First-principles data

Formula & Space group & Case & Method & Remark & Highest phonon wavenumber at q = 0 (without LO–TO splitting) [cm-1] \\
\hline
V$_2$Ti$_2$O$_7$ & C2/m & - & PET-OMat-S (machine-learned potential) & without LO-TO splitting & 873 \\
Pb$_3$SnSe$_3$Te & Amm2 & - & PBEsol & without LO-TO splitting & 138 \\
Ni$_5$B$_2$ & Cmmm & - & SevenNet-0 (machine-learned potential) & without LO-TO splitting & 566 \\
Ba$_2$CdSeO$_6$ & Fm$\bar{3}$m & - & r2SCAN & without LO-TO splitting & 696 \\
ordered BaZr$_{0.5}$Ti$_{0.5}$N$_2$ & P4mm & - & PET-MAD-S 1.6 (machine-learned potential) & without LO-TO splitting & 757 \\
YAgAl & Pnma & - & PBEsol & without LO-TO splitting & 287 \\
C10H14O4Pt & P-1 & - & rVV10 & without LO-TO splitting & 3113 \\
PdIn2SnO6 & R3 & - & SevenNet-l3i5 (machine-learned potential) & without LO-TO splitting & 545 \\
Nb$_3$Cr & C2/m & - & SevenNet-l3i5 (machine-learned potential) & doubtful: it relaxed to a cell whose proportions differ from the given one's by over 8%; without LO-TO splitting & 232 \\
KH$_2$PO$_3$Se & Cm & - & MACE-MPA-0 (machine-learned potential) & without LO-TO splitting & 2729 \\
KSn$_2$As$_2$ & R$\bar{3}$m & - & PET-MAD-S 1.6 (machine-learned potential) & without LO-TO splitting & 203 \\
InAlS$_3$ & P6$_3$/mmc & (10$\bar{1}$0) in-plane biaxial strain of +2%, no out-of-plane cell relaxation & PBEsol & without LO-TO splitting & 430 \\
MnSO4 & Cmcm & -1.2% biaxial strain in the (001) plane & PBEsol & without LO-TO splitting & 1203 \\
Mo$_2$TiSi$_2$C$_5$ & P3m1 & - & PET-OMat-S (machine-learned potential) & without LO-TO splitting & 756 \\
C$_2$H$_7$N$_3$O$_2$ & P$\bar{1}$ & under 3 GPa & rVV10 & without LO-TO splitting & 3184 \\
CsLi$_2$Cl$_3$ & P$\bar{4}$m2 & - & AM05 & without LO-TO splitting & 390 \\
Li$_2$RaSiSe$_4$ & I$\bar{4}$2m & - & PBEsol & without LO-TO splitting & 406 \\
Ga$_2$Si$_2$S$_7$ & C2/m & - & SevenNet-0 (machine-learned potential) & without LO-TO splitting & 513 \\
Ta3W2Mo3 & Imm2 & - & PET-MAD-S 1.6 (machine-learned potential) & without LO-TO splitting & 212 \\
TiZn$_7$ & Fm$\bar{3}$m & - & PET-OMAD-S (machine-learned potential) & without LO-TO splitting & 261 \\
Ga$_2$BN$_3$ & Imm2 & under 10 GPa & WC & without LO-TO splitting & 971 \\
Ba$_2$Pt$_2$Pd$_2$As$_3$ & I$\bar{4}$m2 & - & PBEsol & without LO-TO splitting & 229 \\
Fe2PtCo2Ni2 & C2/m & - & MACE-MPA-0 (machine-learned potential) & without LO-TO splitting & 227 \\
GeSeTe & - & sheet, -1% biaxial strain in its plane & SevenNet-0 (machine-learned potential) & without LO-TO splitting & 221 \\
Hg$_7$S$_2$Te$_5$ & R3m & - & MACE-MPA-0 (machine-learned potential) & without LO-TO splitting & 229 \\
ordered CrBr$_{3.5}$Cl$_{0.5}$ & Cm & - & rVV10 & without LO-TO splitting & 304 \\
Ti$_3$Ir$_2$NiPb$_2$Si & Amm2 & - & SevenNet-l3i5 (machine-learned potential) & without LO-TO splitting & 330 \\
CuZnGa$_2$ & Cmcm & - & HSE06 & without LO-TO splitting & 210 \\
Hf$_2$MnIr$_2$NiAl$_2$ & P$\bar{4}$m2 & - & PET-OMat-S (machine-learned potential) & without LO-TO splitting & 310 \\
LaYO2Te & I4mm & - & SevenNet-0 (machine-learned potential) & without LO-TO splitting & 405 \\
Cs2AuRhCl6 & Fm-3m & - & PBEsol & without LO-TO splitting & 291 \\
TiRu$_2$MoN$_4$ & P3m1 & - & MACE-MPA-0 (machine-learned potential) & without LO-TO splitting & 535 \\